Simulation summary

Task: estimate the r²SCAN result for AlB2-type ScZn2 ((0001) plane strained biaxially by -2%).
Answer: V/N 17 Å³/atom